| Compound | System | Theory | Remark | Thermochemical threshold at 0 K [eV] |
|---|---|---|---|---|
| gas-phase dissociative electron attachment e⁻ + n-C5H12 → CH3CHCH2CH2CH3⁻ + H | parent molecule: pentane | CCSD(T)//ωB97X-D3(BJ) | not checked against measurements | 4.27 |
| gas-phase ion-pair formation e⁻ + 1,3-C4H6 → CH2CHCHCH⁺ (rearranged) + H⁻ + e⁻ | parent molecule: 1,3-butadiene | ωB97M-V//ωB97X-D3(BJ) | not checked against measurements | 10.84 |
| the gas-phase dissociative electron attachment e⁻ + SiH(OMe)2 → SiH(OMe) + OCH3⁻ | - | PBE0-D3(BJ)//ωB97X-D3(BJ) | not checked against measurements | 1.92 |
| gas-phase ion-pair formation e⁻ + WO2(OMe)2 → WO2(OMe)⁻ + OCH3⁺ (rearranged) + e⁻ | - | r2SCAN-D4//ωB97X-D3(BJ) | not checked against measurements | 10.14 |
| gas-phase dissociative ionization e⁻ + SiCpCl → SiCl + Cp⁺ + 2 e⁻ | - | CCSD(T)//ωB97X-D3(BJ) | not checked against measurements | 11.55 |
| reaction HfF4(AsH3)(g) + e⁻ → HfF3(AsH3)(g) + F⁻(g) | - | B2GP-PLYP-D3(BJ)//ωB97X-D3(BJ) | not checked against measurements | 3.65 |
| the gas-phase dissociative electron attachment e⁻ + PEt3 → PEt2 + C2H5⁻ | - | CCSD(T)//ωB97X-D3(BJ) | not checked against measurements | 3.25 |
| dissociative ionization of gas-phase OsCl4 by electron impact to give OsCl3⁺ + Cl + 2e⁻ | - | ωB97M-V//ωB97X-D3(BJ) | not checked against measurements; a ground state's spin is unsure | 11.61 |
| the gas-phase dissociative ionization e⁻ + SiHMe2 → SiHMe + CH3⁺ + 2 e⁻ | - | B2GP-PLYP-D3(BJ)//ωB97X-D3(BJ) | not checked against measurements | 12.52 |
| gas-phase dissociative electron attachment e⁻ + GaMeI2 → GaI2 + CH3⁻ | - | PBE0-D3(BJ)//ωB97X-D3(BJ) | not checked against measurements | 2.95 |
| gas-phase dissociative ionization e⁻ + SnMe3(GeH3) → SnMe3⁺ + GeH3 + 2 e⁻ | - | r2SCAN-D4//ωB97X-D3(BJ) | not checked against measurements | 9.04 |
| process e⁻ + TaO(OH) → TaO⁻ + OH (DEA, gas phase) | - | B2GP-PLYP-D3(BJ)//ωB97X-D3(BJ) | not checked against measurements; spin-contaminated | 4.29 |
| dissociative electron capture by gaseous OsBr4 to give OsBr3⁻ and atomic bromine | - | CCSD(T)//ωB97X-D3(BJ) | not checked against measurements; a large triples correction; a ground state's spin is unsure | -0.69 |
| gas-phase ion-pair formation e⁻ + Ga(NEt2)3 → Ga(NEt2)2⁻ + NEt2⁺ (rearranged) + e⁻ | - | ωB97M-V//ωB97X-D3(BJ) | not checked against measurements | 6.63 |
| gas-phase dissociative ionization e⁻ + In(CH2Ph)Cl2 → In(CH2Ph)Cl⁺ + Cl + 2 e⁻ | - | B2GP-PLYP-D3(BJ)//ωB97X-D3(BJ) | not checked against measurements | 10.48 |
| dissociative electron ionisation of an isolated SiH2ClI molecule giving neutral SiH2I, Cl⁺ and 2 outgoing electrons | - | PBE0-D3(BJ)//ωB97X-D3(BJ) | not checked against measurements | 17.46 |
| gas-phase dissociative electron attachment e⁻ + MoEtCl → MoEt⁻ + Cl | - | B2GP-PLYP-D3(BJ)//ωB97X-D3(BJ) | not checked against measurements; spin-contaminated | 4.01 |
| gas-phase dissociative electron attachment e⁻ + i-C4H10 → tBu⁻ + H | parent molecule: isobutane | r2SCAN-D4//ωB97X-D3(BJ) | not checked against measurements | 4.01 |
| dissociative electron ionisation of an isolated TiCl(NH2)2 molecule giving neutral Ti(NH2)2, Cl⁺ and 2 outgoing electrons | - | ωB97M-V//ωB97X-D3(BJ) | not checked against measurements | 18.02 |
| the gas-phase ion-pair formation e⁻ + HfCl3(OAc) → HfCl3⁺ + OAc⁻ + e⁻ | - | B2GP-PLYP-D3(BJ)//ωB97X-D3(BJ) | not checked against measurements | 10.34 |
| the gas-phase dissociative electron attachment e⁻ + RhCp(PH3) → RhCp⁻ + PH3 | - | ωB97M-V//ωB97X-D3(BJ) | not checked against measurements; a ground state's spin is unsure | 0.89 |
| gas-phase dissociative ionization e⁻ + WO(OMe) → W(OMe)⁺ + O + 2 e⁻ | - | r2SCAN-D4//ωB97X-D3(BJ) | not checked against measurements | 14.83 |
| gas-phase ion-pair formation e⁻ + SnH3Me → SnH3⁺ + CH3⁻ + e⁻ | - | B2GP-PLYP-D3(BJ)//ωB97X-D3(BJ) | not checked against measurements | 10.49 |
| gas-phase dissociative ionization e⁻ + Si(OH)2(OMe)2 → Si(OH)2(OMe)⁺ + OCH3 + 2 e⁻ | - | r2SCAN-D4//ωB97X-D3(BJ) | not checked against measurements | 11.56 |
| the gas-phase dissociative ionization e⁻ + CBr2 → CBr⁺ + Br + 2 e⁻ | - | CCSD(T)//ωB97X-D3(BJ) | - | 11.27 |
| the gas-phase ion-pair formation e⁻ + AlH2(OH2) → AlH(OH2)⁺ + H⁻ + e⁻ | - | CCSD(T)//ωB97X-D3(BJ) | not checked against measurements | 8.43 |
| gas-phase dissociative ionization e⁻ + ZnMe2(OMe2) → ZnMe2 + Me2O⁺ + 2 e⁻ | - | PBE0-D3(BJ)//ωB97X-D3(BJ) | not checked against measurements | 9.80 |
| gas-phase ion-pair formation e⁻ + V(NEtMe)3 → V(NEtMe)2⁻ + NEtMe⁺ (rearranged) + e⁻ | - | PBE0-D3(BJ)//ωB97X-D3(BJ) | not checked against measurements | 7.90 |
| gas-phase dissociative ionization e⁻ + PPhCl2 → PPhCl + Cl⁺ + 2 e⁻ | - | B2GP-PLYP-D3(BJ)//ωB97X-D3(BJ) | not checked against measurements | 16.17 |
| formation of a rearranged CoHCl⁺ ion via e⁻ + CoH2Cl → CoHCl⁺ + H + 2e⁻ in the gas phase | - | PBE0-D3(BJ)//ωB97X-D3(BJ) | not checked against measurements; a ground state's spin is unsure; a species has a lower, rearranged form | 9.05 |
| dissociative electron capture by gaseous MnO2Cl to give MnOCl⁻ and atomic oxygen | - | PBE0-D3(BJ)//ωB97X-D3(BJ) | not checked against measurements; a ground state's spin is unsure | 0.71 |
| the gas-phase dissociative electron attachment e⁻ + GeMe2(OMe) → GeMe2 + OCH3⁻ | - | CCSD(T)//ωB97X-D3(BJ) | not checked against measurements; a structure keeps a stray imaginary mode | 1.19 |